Simulation summary

r2SCAN+U run on Rb2PuAs2O6 (P-3m1) finished: Rb 4p orbital occupancy per atom = 6.0, occupied Rb 4p band center relative to the valence band maximum = -9.79 eV, Pu 6d orbital occupancy per atom = 1.6, occupied Pu 6d band center relative to the valence band maximum = -3.48 eV, Pu 5f orbital occupancy per atom = 4.8, occupied Pu 5f band center relative to the valence band maximum = -1.55 eV
r2SCAN+rVV10 run on antiperovskite La3AlN finished: La 5d orbital occupancy per atom = 1.9, E_F-referenced center of mass of the occupied La 5d partial DOS = -1.69 eV, La 4f orbital occupancy per atom = 0.2, E_F-referenced center of mass of the occupied La 4f partial DOS = -1.89 eV, Al 3p orbital occupancy per atom = 2.2, E_F-referenced center of mass of the occupied Al 3p partial DOS = -1.07 eV
DFT (r2SCAN) run on Mg3Ag2Ga4Al2 (P-3m1) finished: Ag 4d orbital occupancy per atom = 9.7, E_F-referenced center of mass of the occupied Ag 4d partial DOS = -5.89 eV, Ga 4s orbital occupancy per atom = 1.4, E_F-referenced center of mass of the occupied Ga 4s partial DOS = -6.70 eV, Ga 4p orbital occupancy per atom = 2.9, E_F-referenced center of mass of the occupied Ga 4p partial DOS = -3.09 eV
DFT (r2SCAN) run on YAl2Sn (P4/mmm) finished: Sn 5p orbital occupancy per atom = 2.6, E_F-referenced center of mass of the occupied Sn 5p partial DOS = -3.55 eV
DFT (r2SCAN) run on Sc2Mg3 (P4/mmm) finished: Sc 3d orbital occupancy per atom = 2.1, E_F-referenced center of mass of the occupied Sc 3d partial DOS = -0.95 eV
r2SCAN+U run on MgW4O12 (P-42m) finished: W 5d orbital occupancy per atom = 3.1, E_F-referenced center of mass of the occupied W 5d partial DOS = -6.43 eV, O 2p orbital occupancy per atom = 4.9, E_F-referenced center of mass of the occupied O 2p partial DOS = -5.37 eV
DFT (r2SCAN) run on Ac2SiO4(CO3) (P-1) finished: C 2p orbital occupancy per atom = 1.4, occupied C 2p band center relative to the valence band maximum = -6.05 eV, O 2p orbital occupancy per atom = 4.8, occupied O 2p band center relative to the valence band maximum = -2.44 eV
DFT (r2SCAN) run on LaPd4Ga6 (P-6m2) finished: La 5d orbital occupancy per atom = 2.1, E_F-referenced center of mass of the occupied La 5d partial DOS = -2.65 eV, La 4f orbital occupancy per atom = 0.2, E_F-referenced center of mass of the occupied La 4f partial DOS = -1.93 eV, Pd 4d orbital occupancy per atom = 9.2, E_F-referenced center of mass of the occupied Pd 4d partial DOS = -3.65 eV
DFT (r2SCAN) run on Sc2TaN3 (Pnma) finished: Sc 3d orbital occupancy per atom = 1.5, E_F-referenced center of mass of the occupied Sc 3d partial DOS = -4.38 eV, Ta 5d orbital occupancy per atom = 3.1, E_F-referenced center of mass of the occupied Ta 5d partial DOS = -4.61 eV, N 2p orbital occupancy per atom = 4.2, E_F-referenced center of mass of the occupied N 2p partial DOS = -5.18 eV
r2SCAN+rVV10 run on C14H16AlNS2 (P-1) finished: N 2p orbital occupancy per atom = 3.6, occupied N 2p band center relative to the valence band maximum = -5.13 eV, H 1s orbital occupancy per atom = 0.8, occupied H 1s band center relative to the valence band maximum = -5.74 eV, Al 3p orbital occupancy per atom = 1.2, occupied Al 3p band center relative to the valence band maximum = -3.14 eV
r2SCAN+rVV10 run on Cs2Gd2Se3S (P3m1) finished: Cs 5p orbital occupancy per atom = 6.0, occupied Cs 5p band center relative to the valence band maximum = -8.21 eV, Gd 5d orbital occupancy per atom = 1.8, Gd 4f orbital occupancy per atom = 7.1, occupied Gd 4f band center relative to the valence band maximum = -4.24 eV, Se 4p orbital occupancy per atom = 4.9
DFT (r2SCAN) run on Sc5NiGa4 (P4/mmm) finished: Sc 3d orbital occupancy per atom = 1.9, E_F-referenced center of mass of the occupied Sc 3d partial DOS = -2.01 eV, Ni 3d orbital occupancy per atom = 8.8, E_F-referenced center of mass of the occupied Ni 3d partial DOS = -2.11 eV, Ga 4s orbital occupancy per atom = 1.2, E_F-referenced center of mass of the occupied Ga 4s partial DOS = -6.77 eV
DFT (r2SCAN) run on LaAgO2 (P63/mmc) finished: O 2p orbital occupancy per atom = 4.8, occupied O 2p band center relative to the valence band maximum = -1.81 eV
r2SCAN+rVV10 run on RbLiGa2Cl8 (R-3) finished: Rb 4p orbital occupancy per atom = 6.0, occupied Rb 4p band center relative to the valence band maximum = -8.34 eV, Ga 4s orbital occupancy per atom = 0.9, occupied Ga 4s band center relative to the valence band maximum = -7.40 eV, Ga 4p orbital occupancy per atom = 1.5, Cl 3p orbital occupancy per atom = 5.5
DFT (r2SCAN) run on TiTaInC (P-3m1) finished: In 5p orbital occupancy per atom = 2.3, E_F-referenced center of mass of the occupied In 5p partial DOS = -3.36 eV, C 2p orbital occupancy per atom = 3.3, E_F-referenced center of mass of the occupied C 2p partial DOS = -4.39 eV
r2SCAN+rVV10 run on LiTlMgBr4 (P21/m) finished: Tl 6s orbital occupancy per atom = 2.0, occupied Tl 6s band center relative to the valence band maximum = -3.30 eV, Tl 6p orbital occupancy per atom = 0.8, Br 4p orbital occupancy per atom = 5.6, occupied Br 4p band center relative to the valence band maximum = -1.42 eV